Bi$_{3}$SbSeTe$_{5}$ (space group #8) was studied in r²SCAN+D3(BJ), where its lattice parameter along the a axis equals 7.488 Å, its unit-cell edge length b equals 4.323 Å and its cell length c equals 20.74 Å.